Calculations on beta-PbO [Pbcm] with GLLB-SC yield a calculated band gap in GLLB-SC of 3.85 eV. Measurements on PbO (Pbcm) find a band gap of 2.7 eV (orthorhombic, indirect).

Calculations on K3Ag3As2 [R-3m, No. 166] with GLLB-SC yield a calculated band gap in GLLB-SC of 2.45 eV.